DFT results

[r2SCAN] monoclinic MgLaNi (C2/m, #12), under 2 GPa pressure: unit-cell edge length a = 11.94 Å, lattice constant b = 4.506 Å, unit-cell parameter c = 5.083 Å, calculated density = 5.500 g/cm³, ⟨d_NN⟩ = 2.626 Å